Calculated properties

1. AgScS2 in I41/amd: r2SCAN crystal density 4.57 g/cc, energy above the convex hull of competing phases 50 meV atom⁻¹, E_coh 4.58 eV/atom
2. Ca2Pd6H in Fm-3m: r2SCAN modulus of rigidity (G) 41 GPa, Young's modulus E 110 GPa
3. TiNb2B4 in Immm: r2SCAN atomic volume 10 Å³ per atom
4. LiBSe2 in I-42d, temperature: 300, grain: 20, mass of: Li, mass: 2.0: Boltzmann equation in r2SCAN+rVV10, with Li's mass set to 2 Tr(κph)/3 at T = 300 K from the phonon Boltzmann equation at the r2SCAN level, with one atomic species assigned a different mass 11.72 W m⁻¹ K⁻¹, largest principal value of the r2SCAN BTE lattice thermal conductivity tensor at 300 K with the mass of one element artificially altered 12.84 W m⁻¹ K⁻¹, lattice thermal conductivity along the least conductive direction at 300 K (BTE, r2SCAN, one element's atomic mass modified) 11.15 W m⁻¹ K⁻¹, κL,max/κL,min at 300 K (r²SCAN, BTE, mass of one element modified) 1.15, isotopically pure average lattice thermal conductivity at 300 K (r2SCAN, BTE, one element's mass changed) 12.41 W m⁻¹ K⁻¹, mean fractional linewidth ⟨Γ/ω⟩ at T = 300 K from the phonon BTE (r2SCAN, one element assigned a different mass) 1.10 %
5. Li2Ti2O3 in R-3m: HSE06 hole Fermi surface complexity factor (HSE06) 1.4, smallest principal hole effective mass (HSE06) 0.33 m₀, maximum effective mass of holes over all directions with the HSE06 hybrid functional 2.22 m₀, HSE06 minimum direct VB1–VB2 splitting near the VBM 1.01 eV, assured p-type complexity factor at the HSE06 level 1.4, assured hole density-of-states effective mass (HSE06) 0.57 m₀
6. chalcopyrite CuBSe2 in I-42d: r2SCAN atomic volume 17 Å³ per atom
7. GeNbWO5N in Cc: r2SCANh high-frequency dielectric constant 6.32, minimum optical phonon frequency at q = 0 94 1/cm, highest zone-centre vibrational frequency including the LO shift 993 1/cm
8. CaCu2SnGeTe4 in P1: r2SCAN+rVV10 εs 70